First-principles data

According to r²SCAN, an O–Ca defect pair (O_N–Ca_Al) in wurtzite aluminum nitride (net charge 0 e) (remark: such values missed their lab check) has an initial-state chemical shift of the nitrogen 1s binding energy with respect to the defect-free host, averaged over 2 atoms 2.8 Å from the defect centre (3rd of 3 environments at that distance in descending order of value) of -0.97 eV, a N 1s BE(defective) − BE(pristine), initial state only, single atom, 2nd highest value of 3 kinds of site at 2.8 Å from the defect centre of -0.71 eV, a N 1s binding energy shift from the defect-free crystal in the initial-state approximation, for one atom 2.8 Å from the defect centre (highest value of 3 site types at this distance) of 0.49 eV, a N 1s ΔBE (initial state, defective minus perfect crystal, 2-atom average at 3.2 Å from the defect center) of 0.29 eV, a N 1s ΔBE (initial state, defective minus perfect crystal, 2-atom average at 3.5 Å from the defect center) of 0.17 eV and a N 1s ΔBE (initial state, defective minus perfect crystal, 2-atom average at 3.8 Å from the defect center) of 0.09 eV.

At the r²SCAN level, a Si–Be defect pair (Si_Ga–Be_Ga) in wurtzite gallium nitride (net charge 0 e) (remark: such values missed their lab check) shows a N 1s initial-state CLS (binding-energy scale, perfect-crystal reference) of one atom at a distance of 1.0 Å from the defect centre of -0.16 eV, a N 1s initial-state CLS (binding-energy scale, perfect-crystal reference) of one atom at a distance of 2.0 Å from the defect centre of -0.50 eV, a N 1s ΔBE (initial state, defective minus perfect crystal, 2-atom average at 2.4 Å from the defect center) of 0.37 eV, a N 1s ΔBE (initial state, defective minus perfect crystal, 2-atom average at 2.9 Å from the defect center) of -0.49 eV and a N 1s initial-state CLS (binding-energy scale, perfect-crystal reference) of one atom at a distance of 3.3 Å from the defect centre of 0.40 eV.